Computed values

We ran RPBE//rev-vdW-DF2 on the decomposition CHCHCCHCCHCH* → CHCHCCHC* + C2H2* on CuAl(001) in its η2 phase (Al/Cu-terminated, axes b < c < a) and found that its activation barrier from the adsorbed reactant is 2.31 eV. When a Si atom (in H5Si2; bonded to 2 H and Si, and to O of the surface) of reacted Si2H6 (split into H5Si2 (on Hf and O) and H (on Hf)) on clean (001)-oriented monoclinic HfO2 surface (surface concentration Γ = 0.95 nm⁻²) is calculated with r2SCAN+rVV10 (remark: the surface is metastable, as it has a lower form; other products may be lower), the shortest bond length Si-H is 1.49 Å, the longest bond length Si-H is 1.53 Å, the bond length Si-Si is 2.34 Å, the bond length Si-O (to the surface) is 1.65 Å and the height above the adsorbate-free surface's top heavy atom is 1.3 Å. When the reaction N(surface) + H2O(g) + 1/2 H2(g) → O(surface) + NH3(g) on initially clean ZrN(100) with 1.2 nm⁻² N exchanged for O (in-plane supercell area: 0.84 nm2) is calculated with rev-vdW-DF2//r2SCAN+rVV10 (remark: not checked against measurements), the mean reaction energy (from zero up to this coverage) is -0.37 eV. We ran DFT-r2SCAN on a freestanding 4.1-nm-thick (001)-oriented thin film of TaAs (tantalum arsenide) (space group I41md) (28 atomic layers thick, inequivalent surfaces, Ta termination on top, 300 K, current along the high-conductivity in-plane <100> axis, atomic-sphere projection) (remark: the relaxation wasn't fully converged; magnetic here, unlike the bulk, perhaps spuriously; its moments are unsure) and found that its share of the ballistic conductance carried by surface states (over 75% of their weight within 5 Å of the surface) is 34 %.